Lu15AgBi16O48 (P1); r2SCAN; formation energy: -2.41 eV per atom
ThCe8C9 (I4/mmm, no. 139); r2SCAN; formation energy: -0.22 eV per atom
Ga3Co8Ta3TiSi (Pm-3m, no. 221); r2SCAN; formation energy: -0.43 eV per atom
V2NbC2 (R-3m, no. 166); r2SCAN; formation energy: -0.57 eV per atom
YLa3S6 (C2/m, no. 12); r2SCAN; formation energy: -2.37 eV per atom
MgCa4Se5 (I4/m, no. 87); r2SCAN; formation energy: -2.13 eV per atom
tungsten disilicide (C222, no. 21); r2SCAN; formation energy: -0.27 eV per atom; vs experiment: WSi2 (I4/mmm): formation enthalpy -93.5 kJ/mol (298 K)
Re3Bi2O12 (P-3m1, no. 164); r2SCAN; formation energy: -1.52 eV per atom